Calculated properties

| Compound | Symmetry | Method | Result | expt. |
|---|---|---|---|---|
| tetragonal Nb4GaSb2 | I4/mcm | DFT-r2SCAN | mean atomic volume 20 Å³/atom | - |
| triclinic C13H11CdNO7 | P-1 | r2SCAN+rVV10 | ΔEf -0.5 eV atom⁻¹ | - |
| CuMoO4-III | - | DFT-r2SCAN | bulk modulus 105 GPa | bulk modulus 62 GPa (γ, second-order Birch-Murnaghan fit, B' fixed at 4, high-pressure powder XRD) |
| Er5Pt2Bi | I4/mcm | DFT-r2SCAN | small-sphere absorption in water over the 400–700 nm range 20 μm²/μm³; small-sphere absorption in water over the 700–1350 nm range 6.1 μm²/μm³ | - |
| triclinic Fe17O18 | P-1 | r2SCAN+U | single-crystal elastic constant C24 -9.3 GPa; single-crystal elastic constant C25 -1.4 GPa; single-crystal elastic constant C26 -4.9 GPa; single-crystal elastic constant C34 7.2 GPa; single-crystal elastic constant C35 -0.6 GPa; single-crystal elastic constant C36 1.6 GPa | - |
| Mn3Ge | Pm-3n | DFT-r2SCAN | small-sphere absorption in water over the 400–700 nm range 14 μm²/μm³; small-sphere absorption in water over the 700–1350 nm range 6.0 μm²/μm³ | - |
| YCl2 | R3m | r2SCAN+rVV10 | Pugh's ductility index (B/G) 1.71; longitudinal speed of sound 3.75 km/s; transverse elastic wave velocity vt 2.15 km/s; average sound speed v_avg 2.39 km/s; T_Debye 242 K; glass limit of κ_lat 0.52 W/mK | - |
| monoclinic LiSrPuO5 | C2/c | DFT-r2SCAN | density of states effective mass for electrons 7.0 m_e; Nc at 300 K 4.6e+20 cm⁻³; energy offset of the next same-spin conduction band 0.04 eV; effective mass of holes 3.1 m_e; hole density-of-states effective mass 3.7 m_e; effective density of states at the valence band edge at 300 K 1.8e+20 cm⁻³ | - |
| triclinic C6H14N4O6Zn | P-1 | r2SCAN+rVV10 | theoretical Eg (direct) 5.43 eV | - |
| NaSrBiO3 | P21/m | DFT-r2SCAN | mean atomic volume 16 Å³/atom | - |
| YCu3Rh4O12 | Im-3 | DFT-r2SCAN | band gap pressure coefficient -2.1 meV/GPa; theoretical slope of Eg versus the natural logarithm of volume 0.50 eV; theoretical dE_g^dir/d ln V -0.07 eV; bulk modulus −V(∂P/∂V) 239 GPa | - |
| tetragonal ScIn3F6 | I4/m | DFT-r2SCAN | ΔEf -2.7 eV atom⁻¹ | - |
| kalsilite (KAlSiO4) | P63 | r2SCAN shifted to the HSE06 gap | static refractive index n(0) 1.52; clamped-ion dielectric permittivity ε(∞) 2.31; refractive index at 589 nm 1.53; long-wavelength Δn 0.004; birefringence at a wavelength of 589 nm 0.004; Abbe value 79 | refractive index 1.54 (kalsilite, at 589 nm, single listed value), size of the birefringence 0.005 (kalsilite, at 589 nm) |
| rhombohedral AgMg2PuO6 | R3 | DFT-r2SCAN | ΔE_hull 73 meV/atom; cohesion energy 4.88 eV atom⁻¹; calculated density 6.73 g/cm³; ΔHf (incl. SOC) -2.286 eV atom⁻¹ | - |
| monoclinic C17H20O | Cc | r2SCAN+rVV10 | mean atomic volume 8 Å³/atom | - |
| monoclinic CsZnPS4 | P2_1/m | r2SCAN+rVV10 | nearest-neighbour bond length d(P–S) 2.04 Å; nearest-neighbour bond length d(Zn–S) 2.28 Å; nearest-neighbour bond length d(Cs–S) 3.50 Å | - |